Au3In (Pmmn) (+1.5% biaxial strain in the (001) plane, other dimensions held) was studied in MACE-MPA-0 (machine-learned potential), where its energy relative to the unstrained cell equals 5.332 meV/atom and its mean in-plane stress, positive in tension equals 2.842 GPa. antifluorite Li2O (+2.25% shear, axes [001] and [110]) was studied in OFR2 (remark: doubtful: the cell isn't fully relaxed), where its energy relative to the unstrained cell equals 0.682 meV/atom and its shear stress equals 1.466 GPa. Within r2SCAN meta-GGA, AuSiAs (R3m) (-1.5% uniaxial strain along [11-20]) is found to have an energy relative to the unstrained cell of 1.695 meV/atom and a uniaxial stress, positive in tension of -1.625 GPa. Within vdW-DF2, CaAgRhH6 (F-43m, No. 216) (uniaxially strained by +1.5% along [001]) is found to have an energy relative to the unstrained cell of 0.345 meV/atom and a uniaxial stress, positive in tension of 0.862 GPa. Within DFT (PBEsol), MgCu2GeTe4 (I-42m) (+3% biaxial strain in the (001) plane) is found to have an energy relative to the unstrained cell of 8.545 meV/atom and a mean in-plane stress, positive in tension of 1.592 GPa. Within r2SCAN meta-GGA, BaSrAgBi (F-43m, No. 216) ((111) in-plane biaxial strain of +1.5%) is found to have an energy relative to the unstrained cell of 2.709 meV/atom and a mean in-plane stress, positive in tension of 0.817 GPa. Within vdW-DF3-opt1, CaTe (P63/mmc) (+0.5% uniaxial strain along [1-100]) is found to have an energy relative to the unstrained cell of 0.131 meV/atom and a uniaxial stress, positive in tension of 0.269 GPa. AgAl3As2Te2 (P-4m2, No. 115) ((100) in-plane biaxial strain of -0.8%) was studied in PBEsol+D3(BJ), where its energy relative to the unstrained cell equals 1.187 meV/atom and its mean in-plane stress, positive in tension equals -0.925 GPa. Within r2SCAN meta-GGA, MgWS4 (P2/c, No. 13) ((100) in-plane biaxial strain of -3%) is found to have an energy relative to the unstrained cell of 14.18 meV/atom and a mean in-plane stress, positive in tension of -3.721 GPa. CdCN2 (I-42d) (-1.5% biaxial strain in the (100) plane) was studied in DFT (PBEsol), where its energy relative to the unstrained cell equals 1.437 meV/atom and its mean in-plane stress, positive in tension equals -0.906 GPa. ZnAlBO4 (I-4) (-1.6% biaxial strain in the (001) plane) was studied in DFT (PBEsol), where its energy relative to the unstrained cell equals 2.924 meV/atom and its mean in-plane stress, positive in tension equals -2.879 GPa. Within Stillinger-Weber (force field), ZnCd4SSe4 (Imm2, No. 44) (+3% shear, axes [100] and [010]) is found to have an energy relative to the unstrained cell of 1.984 meV/atom and a shear stress of 0.813 GPa. Within rVV10, PbBr3 (C2/m, No. 12) (+2.25% shear, axes [100] and [010]) is found to have an energy relative to the unstrained cell of 0.568 meV/atom and a shear stress of 0.236 GPa. Within PET-OMAD-S (machine-learned potential), Nb2VRh (P4/mmm, No. 123) ((001) in-plane biaxial strain of +4.5%) is found to have an energy relative to the unstrained cell of 54.04 meV/atom and a mean in-plane stress, positive in tension of 11.46 GPa. Rb2MgCdF6 (Fm-3m) (+2.25% biaxial strain in the (001) plane) was studied in r2SCAN+SOC, where its energy relative to the unstrained cell equals 6.410 meV/atom and its mean in-plane stress, positive in tension equals 2.887 GPa. Within MS1, BeHF (I212121, No. 24) ((100) biaxial strain, ε∥ = -3%, ε⊥ = 0) is found to have an energy relative to the unstrained cell of 5.350 meV/atom and a mean in-plane stress, positive in tension of -2.156 GPa. Mg2ZnCdTe4 (Pm, No. 6) ((001) in-plane biaxial strain of -2.4%) was studied in OFR2, where its energy relative to the unstrained cell equals 8.195 meV/atom and its mean in-plane stress, positive in tension equals -1.578 GPa. MgCdSn2P2As2 (P1, No. 1) (uniaxially strained by +1.5% along [100]) was studied in r2SCAN meta-GGA, where its energy relative to the unstrained cell equals 0.939 meV/atom and its uniaxial stress, positive in tension equals 0.767 GPa. Within HSE06 hybrid DFT, Ti4RuPd (P4/mmm, No. 123) ((001) in-plane biaxial strain of -1%) is found to have an energy relative to the unstrained cell of 2.519 meV/atom and a mean in-plane stress, positive in tension of -2.830 GPa. Within r2SCAN meta-GGA, ZnInAsSe (R3m) (+1% biaxial strain in the (0001) plane) is found to have an energy relative to the unstrained cell of 1.825 meV/atom and a mean in-plane stress, positive in tension of 1.178 GPa. ordered Sn0.25Si0.75 (R3m, No. 160) ((0001) in-plane biaxial strain of +1.6%) was studied in GFN1-xTB (tight binding), where its energy relative to the unstrained cell equals 5.059 meV/atom and its mean in-plane stress, positive in tension equals 2.081 GPa. H3SBr (R3m, No. 160) (uniaxially strained by +1.5% along [1-100]) was studied in optB88-vdW, where its energy relative to the unstrained cell equals 0.259 meV/atom and its uniaxial stress, positive in tension equals 0.366 GPa. SrThBr6 (R-3, No. 148) ((0001) in-plane biaxial strain of -2%) was studied in DFT (PBEsol), where its energy relative to the unstrained cell equals 1.568 meV/atom and its mean in-plane stress, positive in tension equals -0.366 GPa. Within HSE06 hybrid DFT, In3GaP2Sb2 (R3m, No. 160) ((0001) in-plane biaxial strain of +2.4%) is found to have an energy relative to the unstrained cell of 11.97 meV/atom and a mean in-plane stress, positive in tension of 2.681 GPa. Within vdW-DF3-opt1, CaPtAs2O8 (C2/m, No. 12) ((001) biaxial strain, ε∥ = +2%, ε⊥ = 0) is found to have an energy relative to the unstrained cell of 4.916 meV/atom and a mean in-plane stress, positive in tension of 3.392 GPa. Within PET-OMAD-S+D3(BJ) (machine-learned potential), Ba2La4SO7 (R3m, No. 160) ((0001) biaxial strain, ε∥ = +4.5%, ε⊥ = 0) is found to have an energy relative to the unstrained cell of 30.04 meV/atom and a mean in-plane stress, positive in tension of 4.788 GPa. Ta2Co3Cu (R-3m, No. 166) (+2.25% shear, axes [0001] and [1-100]) was studied in EAM (force field), where its energy relative to the unstrained cell equals 1.323 meV/atom and its shear stress equals 1.443 GPa. L12 TiCo3 ((001) in-plane biaxial strain of -0.75%) was studied in MACE-MPA-0 (machine-learned potential), where its energy relative to the unstrained cell equals 0.661 meV/atom and its mean in-plane stress, positive in tension equals -1.258 GPa. TiSi2-type RuAl2 ((100) in-plane biaxial strain of +0.5%) was studied in DFT (PBEsol), where its energy relative to the unstrained cell equals 0.849 meV/atom and its mean in-plane stress, positive in tension equals 1.965 GPa. CsAcF4 (P4/mmm, No. 123) (uniaxially strained by +1% along [001]) was studied in PBEsol+SOC, where its energy relative to the unstrained cell equals 0.419 meV/atom and its uniaxial stress, positive in tension equals 0.653 GPa. Na3InI2Cl4 (P-1) (+3% biaxial strain in the (001) plane) was studied in r2SCAN meta-GGA, where its energy relative to the unstrained cell equals 4.689 meV/atom and its mean in-plane stress, positive in tension equals 0.807 GPa. cubic Ca2Sn (uniaxially strained by -2% along [001]) was studied in r2SCAN meta-GGA, where its energy relative to the unstrained cell equals 2.989 meV/atom and its uniaxial stress, positive in tension equals -1.299 GPa.